Compound; Space group; System; Functional; Remark; Result
Nb6AuSb; Pm-3, #200; -; r2SCAN meta-GGA; -; atomic volume 18.1 Å³ per atom
Li4Ni2Si3O10; C2/c, #15; -; r²SCAN+U; -; atomic volume 10.6 Å³ per atom
Ag2MgGeO4; I-4; interstitial Li; a hydrogen-like model (on r²SCAN's band mass); a hydrogen-like estimate; "depth of the donor charge transition level from the CBM 0.05 eV; ionization energy of the deepest defect level, measured from the nearer band edge 0.05 eV"
CdSe2O5; C2/c, #15; -; r²SCAN+rVV10; -; "G 18 GPa; elastic modulus 48 GPa"